At the PBEsol level, C incorporated on the N sublattice (CN) (next to 4 Nb and 2 Ta) in NbTaN2 in Pmm2, #25 (C doping level: 6.25%) shows a lattice constant a of 2.862 Å, a lattice constant b of 2.935 Å, a lattice constant c of 5.087 Å, a mean distance from the doped site to its 6 nearest neighbours of 2.215 Å and a change in volume per atom of 0.262 %. According to MS2, a neutral H interstitial in GaAlP2 in P3m1 (36-atom cell, from the pure elements) (remark: doubtful: it includes the strain energy of another functional's geometry) has a defect formation energy of 2.26 eV.